HSE06//r²SCAN+rVV10 run on hydroxylated hexagonal La₂O₃(0001) (rearranged, surface OH) with 6.7 HF/nm² adsorbed, removal of one surface atom as LaF3(g), simulation cell with a 1.20 nm² cross-section parallel to the surface (remark: not checked against measurements; a rebuilt layer, which a real surface needn't reach; an upper bound) finished: removal energy (at the easiest site found, with any ligands taken from the surface) = 4.09 eV
hybrid DFT (HSE06) run on AlN, hafnium substitutional on aluminum complexed with a silicon substitutional on aluminum, charge -1, spin 1/2, about Cs symmetry, nucleus: Al with 4 N at 1.88 to 1.90 Å, 5.29 Å from the atom with the most spin, mean of 2 alike finished: quadrupole coupling eQVzz/h of ²⁷Al = 1.72 MHz, field-gradient asymmetry η = 0.28, net spin on the atom (in its Voronoi cell) = 0.004 electrons, net s spin on the atom (in its PAW sphere) = 0.001 electrons, net p spin on the atom (in its PAW sphere) = 0.001 electrons
RPBE//rev-vdW-DF2 run on reaction Ir(cyclo[CCH2CH2CHCHCH2CH2CH])(Cp)* → Ir(Cp)* + cyclo[CCH2CH2CHCHCH2CH2CH]* on Ir(100) (remark: an adsorbate's ring lies on the surface, and has nearly left its metal; the saddle is mainly another motion than the bond's breaking; further bonds break past the saddle) finished: activation barrier from the adsorbed reactant = 0.92 eV
r²SCAN+rVV10 run on a 4-atom Co cluster on α-cristobalite SiO2(101) with 4.9 Cl per nm² (remark: this method missed its lab check; reactions weren't searched for, so a lower one may exist) finished: energy of a form that breaks surface bonds, relative to the lowest intact form = -3.66 eV
DFT-PBEsol run on Ge (space group No. 227), ordered substitutional alloy with C occupying 1/16 of the Ge sites, cell formula Ge₁₅C, SG F-43m, charge 0 finished: mean lattice constant a (of the host's cell) = 5.542 Å
DD-r²SCAN run on monoclinic ZrO₂, lanthanum substitutional on zirconium complexed with an oxygen vacancy defect, most favourable atomic arrangement for each defect charge (remark: not checked against measurements) finished: lowest principal value of the elastic dipole (positive if it expands the crystal) (charge -1, Fermi level at the valence band top) = 5.1 eV, middle principal value of the elastic dipole (positive if it expands the crystal) (charge -1, Fermi level at the valence band top) = 14.3 eV, highest principal value of the elastic dipole (positive if it expands the crystal) (charge -1, Fermi level at the valence band top) = 20.7 eV
LAK on r²SCAN geometries run on amorphous In-Ga-Zn-O (In:Ga:Zn = 1:3:2), O atom (bonded to 1 In, 1 Ga and 1 Zn at 1.83 to 2.20 Å), melt-quench model no. 8, without defects (remark: such values missed their lab check; a learned potential made the glass) finished: quadrupole coupling C_Q of ¹⁷O = 4.68 MHz
DFT (r2SCAN) run on HfB₂ (space group No. 191), Ni dissolved, chemical potentials bounded by the elemental phases or spontaneous vacancy formation, competing compounds not considered (remark: not checked against measurements; may not be converged with the cell's size; this route is in doubt) finished: equilibrium activation energy of diffusion as an interstitial, from its most stable site (Hf-rich) = 7.90 eV, equilibrium activation energy of diffusion as an interstitial, from its most stable site (B-rich) = 6.91 eV
HSE06 + one-dimensional multiphonon theory run on ZnO, lead substitutional on zinc, total spin moment of 0 μB in the +2 charge state and 1 μB in the +1 charge state (remark: other routes probably dominate; such values missed their lab check badly, and real capture can be far faster) finished: direct multiphonon capture cross-section at 300 K (hole capture at charge +1) = 1.9e-20 cm², direct multiphonon capture cross-section at 150 K (hole capture at charge +1) = 2.6e-21 cm², direct multiphonon capture cross-section at 450 K (hole capture at charge +1) = 4.4e-20 cm², direct multiphonon capture coefficient at 300 K (hole capture at charge +1) = 1.7e-13 cm³/s, activation energy of the capture cross-section near 300 K (hole capture at charge +1) = 0.06 eV
PBEsol on r²SCAN geometries run on NbN (space group No. 187), germanium substitutional on niobium, chemical potentials bounded by the elemental phases or spontaneous vacancy formation, competing compounds not considered (remark: not checked against measurements) finished: solution energy (Nb-rich, Ge from bulk Ge) = 4.37 eV, solution energy (N-rich, Ge from bulk Ge) = 1.71 eV
DFT (r2SCAN) run on amorphous In-Ga-Zn-O (In:Ga:Zn = 2:3:1), O atom (bonded to 2 Ga and 2 Zn; 3.89 Å from the defect) at an O vacancy holding one H (charge +1; as H on metal; the missing O was bonded to 2 In and 2 Ga; nearest metals Ga at 1.9 Å, Ga at 2.4 Å, In at 2.4 Å, In at 2.8 Å and In at 3.4 Å) (remark: such values missed their lab check; a learned potential made the glass) finished: quadrupole coupling C_Q of ¹⁷O = 3.66 MHz, field-gradient asymmetry η = 0.82
r²SCAN+rVV10 run on β-Si₃N₄(0001) with surface group densities of 6.0 nm⁻² for NH₂ and 6.0 nm⁻² for NH, etch step (*N)2(*NH)Si(OH) + H2O(g) + NH3(g) → (*N)(*NH)Si(OH)2 + *NH + NH3(g) (H2O breaking the Si-N back bond (to *N), with NH3 as the proton's relay), computational cell spanning 1.50 nm² in the surface plane finished: length of the new Si-O bond in the product = 1.68 Å, length of the new N-H bond in the product = 1.01 Å